* gas-phase reaction MgCp(vinyl) → MgCp + vinyl: a collision-limit estimate on CCSD(T)//PBE0-D3(BJ) (remark: not checked against measurements) upper limit of log10 k∞ (k∞ in s⁻¹) at 200 °C -15.8, upper limit of log10 k∞ (k∞ in s⁻¹) at 300 °C -10.0, upper limit of log10 k∞ (k∞ in s⁻¹) at 400 °C -5.8
* gaseous CH2=CHCN, name: acrylonitrile: B2GP-PLYP-D3(BJ)//ωB97X-D3(BJ) (remark: not checked against measurements; more diffuse functions might bind the anion more; the ion is at best metastable) VDE of the anion 0.01 eV
* the reaction BHF2* → BHF* + F* on Mo(321): RPBE//rev-vdW-DF2 activation energy from the adsorbed reactant 0.06 eV, transition-state energy relative to the gas-phase reactant -0.47 eV
* gas-phase ion-pair formation e⁻ + SiMe2(NEtMe) → SiMe(NEtMe)⁺ + CH3⁻ + e⁻: ωB97M-V//ωB97X-D3(BJ) (remark: not checked against measurements) thermodynamic energy threshold E_thr at 0 K 9.39 eV
* Pt1 Sn4 (Ccce), r2SCAN structure, axes c < a < b: LAK Sharvin conductance per unit area through the (001) plane 0.255 ×10¹⁵ S/m², Sharvin conductance per unit area through the (100) plane 0.238 ×10¹⁵ S/m², Sharvin conductance per unit area through the (010) plane 0.263 ×10¹⁵ S/m², Sharvin conductance per unit area through the (110) plane 0.251 ×10¹⁵ S/m², Sharvin conductance per unit area through the (101) plane 0.252 ×10¹⁵ S/m², Sharvin conductance per unit area through the (011) plane 0.275 ×10¹⁵ S/m²
* gaseous Zn(NH2)(NMe2): PBE0-D3(BJ) dipole moment 0.84 D, energy of the highest-lying occupied molecular orbital -5.70 eV, calculated ε_LUMO − ε_HOMO 5.11 eV, zero-point vibrational energy (ZPVE) 279.0 kJ mol⁻¹, S°_298 368 J/(mol K), strongest IR band position (harmonic) 2953 cm-1
* Al1 Ir1 (Pm-3m), P at an interstitial site, under 1 bar of P2, if no compound forms: r2SCAN+rVV10 on rescaled r2SCAN geometries (remark: not checked against measurements; the real crystal is probably full of vacancies, unlike this ideal one; the small cell strains the interstitial, raising its energy) common logarithm of the equilibrium P-to-host atom ratio in solid solution at 100 °C -84.7, common logarithm of the equilibrium P-to-host atom ratio in solid solution at 400 °C -48.9, common logarithm of the equilibrium P-to-host atom ratio in solid solution at 800 °C -32.2
* the gas-phase reaction NbF3 → NbF2 + F: a collision-limit estimate on ωB97M-V//PBE0-D3(BJ) with Lindemann falloff (remark: not checked against measurements; a ground state's spin is unsure) log₁₀ k_ub (s⁻¹), upper bound at T = 300 °C and p(N2) = 100 Pa -36.3
* SiH2N(CH3)2(a) → SiHN(CH3)2(a) + H(a) on the Si-terminated (110) face of Mo3Si: optB88-vdW//rev-vdW-DF2 (remark: the same calculation in rev-vdW-DF2 missed its lab check; the top lies below the separated reactants or products) activation energy from the adsorbed reactant 0.32 eV
* mono-F-terminated Si(111), one F per top-layer Si, etch step ClF3(g) → ClF (near the surface, with no covalent bond to it) + 2 F (together on the site's own Si), with the surface's Si-Si (the named bond) parted (the first reaction of ClF3 near the Si-Si back bond of (*Si)3SiF), 1.15 nm² cell: RPBE//r2SCAN+rVV10 (remark: r2SCAN+rVV10 missed its lab check on barriers; a structure isn't fully relaxed; another bond may react more easily) activation energy from the adsorbed state 0.17 eV, saddle-point energy relative to the separated reactants 0.60 eV, E_a,rev 3.80 eV, maximum energy climb along the reaction path, from any state to a later one 0.60 eV
* metallic silver (Ag) (Fm-3m), migration of the O interstitial, under 1 bar of O2, as if the solution stayed dilute and no compound formed: PBEsol + harmonic transition-state theory on rescaled r2SCAN geometries and vibrations (remark: the same calculation in r2SCAN missed its lab check on diffusivities) log₁₀ of the permeability Φ (atoms m⁻¹ s⁻¹) at 100 °C 7.6, log₁₀ of the permeability Φ (atoms m⁻¹ s⁻¹) at 400 °C 12.3, log₁₀ of the permeability Φ (atoms m⁻¹ s⁻¹) at 800 °C 14.5
* amorphous Si3N4 with 4.3×10¹⁴ cm⁻² NH2 and 4.3×10¹⁴ cm⁻² NH, reaction N-H* + RuCp2 → N-Ru(C5H5)* + CpH (RuCp2 = bis(cyclopentadienyl)ruthenium) at a full inhibitor layer of acetylacetone (enol) (bound by Hacac + NH2* → C5H7O2* + NH3; 3.4 per nm²), 1.16 nm² cell: rev-vdW-DF2//r2SCAN+rVV10 (remark: not checked against measurements; from a constrained structure, not a true saddle; its edge-sharing tetrahedra may be unusually reactive; one patch of a glass that a learned potential made; the slab has a lower form) ΔE‡ relative to the separated reactants 5.76 eV, activation barrier from the adsorbed state 6.31 eV, E_TS(inhibited) − E_TS(uninhibited), each at its best site 4.03 eV
* free pair of neutral xenon and lutetium atoms, lowest electronic state found, relative to the separate atoms: scalar-relativistic r2SCAN (remark: not checked against measurements) energy relative to the separated atoms at R = 0.9 Å 462.5 eV, energy relative to the separated atoms at R = 1 Å 300.4 eV, energy relative to the separated atoms at R = 1.1 Å 200.2 eV, energy relative to the separated atoms at R = 1.2 Å 135.3 eV, energy relative to the separated atoms at R = 1.3 Å 93.68 eV, energy relative to the separated atoms at R = 1.4 Å 65.30 eV
* reactant complex of the gas-phase reaction Al(CH3CH(CH3)O)(CH3)2 + Si(OH)(NH2)3 → Al(CH3CH(CH3)O)(OSi(NH2)3)(CH3) + CH4, singlet; second reactant: a molecular model of a silanol on nitride; surface modeled: silicon nitride: r2SCAN-D4//ωB97X-D3(BJ) (remark: not checked against measurements) ΔH(298 K) relative to separated reactants -135.7 kJ mol⁻¹
* reactant-complex minimum on the gas-phase potential energy surface for HF + Si(OH)(OSiH3)3 → H2O + SiF(OSiH3)3, singlet; second reactant: a molecular model of a lone silanol; surface modeled: silica: PW6B95-D3(BJ)//ωB97X-D3(BJ) (remark: not checked against measurements) ΔH(298 K) relative to separated reactants -32.1 kJ mol⁻¹
* an O vacancy near the interface of amorphous Al2O3 on amorphous InGa3Zn2O8, 2.6 Å into the amorphous InGa3Zn2O8 from interface 1, total charge +2, reaction: H in the O vacancy + H on a nearby anion → the vacancy + H2: HISS + transition-state theory with a kT/h prefactor (remark: one path at one site in one model; may include a change elsewhere in the stack; not checked against measurements) log10(k_f/s⁻¹) with zero-point energy correction at 125 °C 1.2, log10(k_f/s⁻¹) with zero-point energy correction at 400 °C 6.2, zero-point-corrected log10 of the reverse reaction rate in s⁻¹ at 125 °C 11.0, zero-point-corrected log10 of the reverse reaction rate in s⁻¹ at 400 °C 12.0